Simulation summary

When a two-dimensional crystal of monoclinic Sn3S4Se2 (space group C2/m) (layer number N = 1) is calculated with PBE+D3(BJ), the enthalpy of formation is -0.4 eV/atom.
Experiment gives HfN (Fm-3m) a formation enthalpy of -369.4 kJ/mol, or -1.914 eV/atom (NaCl type). When rock-salt HfN is calculated with GGA-PBE (remark: doubtful: it includes the strain energy of another functional's geometry), the enthalpy of formation is -1.8 eV/atom.
When a sheet of ZrSnSe4 is calculated with GGA-PBE (remark: doubtful: it includes the strain energy of another functional's geometry), the enthalpy of formation is -0.8 eV/atom.
When hexagonal NiMoP2 (space group P6_3/mmc) is calculated with GGA-PBE, the enthalpy of formation is -0.6 eV/atom.